Computed values

optB88-vdW//rev-vdW-DF2 run on the reaction SiH4* → SiH3* + H* on Si-terminated PtSi(011) (axes b < a < c) precovered with 6.3 Cl per nm², 1.58 nm² cell (remark: the same calculation in rev-vdW-DF2 missed its lab check on clean surfaces' barriers; the surface itself rearranges; it binds differently on the clean surface) finished: change in apparent activation energy relative to the clean surface, both measured from the gas phase = 0.03 eV
r²SCAN+rVV10//rev-vdW-DF2 run on the reaction SiH3Cl* → SiH3* + Cl* on Si-terminated MnP-type RhSi(011) (axes b < a < c) precovered with 4.4 PF3 per nm², 1.58 nm² cell (remark: the same calculation in rev-vdW-DF2 missed its lab check on clean surfaces' barriers; it binds differently on the clean surface; the clean surface's value is doubtful) finished: change in apparent activation energy relative to the clean surface, both measured from the gas phase = 1.68 eV
optB88-vdW//rev-vdW-DF2 run on reaction Ru(dmpd)2* → Ru(dmpd)* + dmpd* on Ru(10-15) precovered with 5.9 NH per nm², 1.69 nm² cell, dmpd: 2,4-dimethylpentadienyl (remark: the same calculation in rev-vdW-DF2 missed its lab check on clean surfaces' barriers; the layer rearranges into a higher form than its reference, and a lower one may exist; the search may have missed a lower arrangement of the layer; DFT didn't follow the whole path; the clean surface's value is doubtful) finished: change in apparent activation energy relative to the clean surface, both measured from the gas phase = 2.67 eV
rev-vdW-DF2 run on reaction Co(acac)2* → Co(acac)* + acac* on Si-terminated CoSi2(111) precovered with 4.7 I per nm², 1.49 nm² cell, acac: acetylacetonate (remark: this method missed its lab check on clean surfaces' barriers; getting through the layer probably has a higher barrier; it binds differently on the clean surface) finished: change in apparent activation energy relative to the clean surface, both measured from the gas phase = 0.65 eV